cyclo[CH2CH2CH2CH2CH2] adsorbed on Mo(111) by rev-vdW-DF2 -> zero-point energy change on adsorption -0.05 eV, net Bader charge on the adsorbate -0.10 e, work function change on adsorption (one adsorbate per 1.2 nm²) -0.44 eV, highest harmonic wavenumber of the adsorbate 3002 cm-1
Ir(acac)(CO)2 surface species (acac = 2,4-pentanedionate) on (211)-oriented Ir, acac: acetylacetonate by rev-vdW-DF2 -> zero-point energy change on adsorption -0.09 eV, net Bader charge on the adsorbate -0.45 e, work function change on adsorption (one adsorbate per 1.82 nm²) -0.24 eV, highest harmonic wavenumber of the adsorbate 3050 cm-1
CH3C(CH2)NC(CH3)NC(CH3)CH3 on Ni-terminated δ-Ni2Si(100), axes b < a < c by rev-vdW-DF2 -> zero-point energy change on adsorption 0.03 eV, net Bader charge on the adsorbate -0.94 e, work function change on adsorption (one adsorbate per 1.57 nm²) -0.88 eV, highest harmonic wavenumber of the adsorbate 3113 cm-1
H2 on Si-terminated tetragonal WSi2(112) by rev-vdW-DF2 -> zero-point energy change on adsorption 0.03 eV, net Bader charge on the adsorbate -0.01 e, work function change on adsorption (one adsorbate per 1.24 nm²) -0.01 eV, highest harmonic wavenumber of the adsorbate 4261 cm-1
TaBr4 adsorbed on (10-11)-oriented ε-TaN terminated by nitrogen atoms by rev-vdW-DF2 (remark: some starts fell apart, so it may be short-lived) -> zero-point energy change on adsorption 0.02 eV, net Bader charge on the adsorbate -0.51 e, work function change on adsorption (one adsorbate per 1.12 nm²) 0.62 eV, highest harmonic wavenumber of the adsorbate 214 cm-1
cyclopentadiene/Ru(10-11) adsorption system by rev-vdW-DF2 (remark: some starts fell apart, so it may be short-lived) -> zero-point energy change on adsorption -0.06 eV, net Bader charge on the adsorbate -0.51 e, work function change on adsorption (one adsorbate per 0.93 nm²) -1.01 eV, highest harmonic wavenumber of the adsorbate 3050 cm-1
CH3OH on the Al-terminated (110) surface of Al3Ti by rev-vdW-DF2 -> zero-point energy change on adsorption 0.04 eV, net Bader charge on the adsorbate -0.13 e, work function change on adsorption (one adsorbate per 1.4 nm²) -0.54 eV, highest harmonic wavenumber of the adsorbate 3397 cm-1
HMe-amd adsorbed on Si-terminated MnP-type RhSi(011) (axes b < a < c), HMe-amd: N,N'-dimethylacetamidine by rev-vdW-DF2 -> zero-point energy change on adsorption 0.06 eV, net Bader charge on the adsorbate -0.09 e, work function change on adsorption (one adsorbate per 1.58 nm²) -1.27 eV, highest harmonic wavenumber of the adsorbate 3075 cm-1
adsorbed HF on the Al-terminated γ-TiAl(110) surface by rev-vdW-DF2 (remark: some starts fell apart, so it may be short-lived) -> zero-point energy change on adsorption 0.02 eV, net Bader charge on the adsorbate -0.12 e, work function change on adsorption (one adsorbate per 1.37 nm²) 0.40 eV, highest harmonic wavenumber of the adsorbate 3505 cm-1
Ti(C6H6)2 adsorbed on the silicon-terminated (021) face of the C49 polymorph of TiSi2 (a axis shortest, b axis longest) by rev-vdW-DF2 -> zero-point energy change on adsorption 0.05 eV, net Bader charge on the adsorbate 0.36 e, work function change on adsorption (one adsorbate per 1.9 nm²) -1.11 eV, highest harmonic wavenumber of the adsorbate 3131 cm-1
Ta((CH3)3CN)(N(CH3)2)3 adsorbed on Al-terminated Al3Ta(110) by rev-vdW-DF2 -> zero-point energy change on adsorption 0.12 eV, net Bader charge on the adsorbate -1.50 e, work function change on adsorption (one adsorbate per 1.86 nm²) -0.76 eV, highest harmonic wavenumber of the adsorbate 3071 cm-1
HMe-amd adsorbed on Al/Rh-terminated RhAl(110), HMe-amd: N,N'-dimethylacetamidine by rev-vdW-DF2 -> zero-point energy change on adsorption 0.05 eV, net Bader charge on the adsorbate -0.92 e, work function change on adsorption (one adsorbate per 1.01 nm²) -1.14 eV, highest harmonic wavenumber of the adsorbate 3278 cm-1
SiBr2I2 on the Si-terminated (110) surface of Mo3Si by rev-vdW-DF2 -> zero-point energy change on adsorption 0 eV, net Bader charge on the adsorbate -0.66 e, work function change on adsorption (one adsorbate per 1.35 nm²) 0.30 eV, highest harmonic wavenumber of the adsorbate 406 cm-1
adsorbed CH3CCH on Al-terminated θ-CuAl2(001) by rev-vdW-DF2 -> zero-point energy change on adsorption 0.04 eV, net Bader charge on the adsorbate -1.68 e, work function change on adsorption (one adsorbate per 1.46 nm²) -0.23 eV, highest harmonic wavenumber of the adsorbate 2977 cm-1
AlH2I on the mixed aluminum/iridium-terminated IrAl (110) surface by rev-vdW-DF2 (remark: a bond is so stretched that an adsorbate may be little more than its pieces) -> zero-point energy change on adsorption 0.05 eV, net Bader charge on the adsorbate 0.86 e, work function change on adsorption (one adsorbate per 1.02 nm²) -0.21 eV, highest harmonic wavenumber of the adsorbate 1938 cm-1
BCl3 adsorbate on Rh(111) by rev-vdW-DF2 -> zero-point energy change on adsorption -0.01 eV, net Bader charge on the adsorbate -0.26 e, work function change on adsorption (one adsorbate per 1.01 nm²) -0.15 eV, highest harmonic wavenumber of the adsorbate 589 cm-1
CH3I on the mixed aluminum/cobalt-terminated CoAl (110) surface by rev-vdW-DF2 -> zero-point energy change on adsorption 0 eV, net Bader charge on the adsorbate 0.01 e, work function change on adsorption (one adsorbate per 0.91 nm²) -0.97 eV, highest harmonic wavenumber of the adsorbate 3099 cm-1
CH3CH(CH3)CH3 on the mixed aluminum/nickel-terminated NiAl (110) surface by rev-vdW-DF2 -> zero-point energy change on adsorption -0.01 eV, net Bader charge on the adsorbate -0.06 e, work function change on adsorption (one adsorbate per 0.94 nm²) -0.20 eV, highest harmonic wavenumber of the adsorbate 2988 cm-1
CH2CHCHO adsorbate on Ni(111) by rev-vdW-DF2 -> zero-point energy change on adsorption 0.03 eV, net Bader charge on the adsorbate -0.57 e, work function change on adsorption (one adsorbate per 0.85 nm²) -0.67 eV, highest harmonic wavenumber of the adsorbate 3059 cm-1
CH3I on the mixed aluminum/scandium-terminated Al3Sc (111) surface by rev-vdW-DF2 -> zero-point energy change on adsorption 0.01 eV, net Bader charge on the adsorbate -0.10 e, work function change on adsorption (one adsorbate per 1.16 nm²) -0.46 eV, highest harmonic wavenumber of the adsorbate 3103 cm-1
Co/Si-terminated CoSi2(110) with adsorbed cyclo-CH(SiCl3)CHCHCHCH by rev-vdW-DF2 -> zero-point energy change on adsorption 0.03 eV, net Bader charge on the adsorbate -1.20 e, work function change on adsorption (one adsorbate per 1.21 nm²) -0.26 eV, highest harmonic wavenumber of the adsorbate 3097 cm-1
cyclo[C(CHCH3)CHCHCHCH] on Ru/Si-terminated RuSi(110) in the CsCl structure type by rev-vdW-DF2 -> zero-point energy change on adsorption 0.02 eV, net Bader charge on the adsorbate -0.25 e, work function change on adsorption (one adsorbate per 0.97 nm²) -0.95 eV, highest harmonic wavenumber of the adsorbate 3117 cm-1
CoI2 adsorbate on Co(0001) by rev-vdW-DF2 -> zero-point energy change on adsorption 0.02 eV, net Bader charge on the adsorbate -0.31 e, work function change on adsorption (one adsorbate per 0.85 nm²) -0.71 eV, highest harmonic wavenumber of the adsorbate 205 cm-1
NiCp(NO) adsorbed on Si-terminated NiSi2(111) by rev-vdW-DF2 -> zero-point energy change on adsorption -0.03 eV, net Bader charge on the adsorbate -1.72 e, work function change on adsorption (one adsorbate per 1.15 nm²) -0.20 eV, highest harmonic wavenumber of the adsorbate 3156 cm-1
H2 on Si-terminated tetragonal MoSi2(112) by rev-vdW-DF2 -> zero-point energy change on adsorption 0.03 eV, net Bader charge on the adsorbate -0.02 e, work function change on adsorption (one adsorbate per 1.24 nm²) 0.00 eV, highest harmonic wavenumber of the adsorbate 4260 cm-1
CH3CH2CH3 adspecies on the Si-terminated (011) surface of PtSi (cell axes b < a < c) by rev-vdW-DF2 -> zero-point energy change on adsorption 0.01 eV, net Bader charge on the adsorbate -0.04 e, work function change on adsorption (one adsorbate per 1.58 nm²) -0.06 eV, highest harmonic wavenumber of the adsorbate 2998 cm-1
HBr adsorbate on W(110) by rev-vdW-DF2 -> zero-point energy change on adsorption 0.03 eV, net Bader charge on the adsorbate 0.00 e, work function change on adsorption (one adsorbate per 1.14 nm²) -0.50 eV, highest harmonic wavenumber of the adsorbate 2237 cm-1
SiI3N(C(CH3)(NCH3))(CH3) on Ni/Si-terminated NiSi(111) by rev-vdW-DF2 (remark: a lower, chelated state may have been missed; some starts fell apart, so it may be short-lived) -> zero-point energy change on adsorption -0.01 eV, net Bader charge on the adsorbate -1.15 e, work function change on adsorption (one adsorbate per 1.54 nm²) -0.50 eV, highest harmonic wavenumber of the adsorbate 3025 cm-1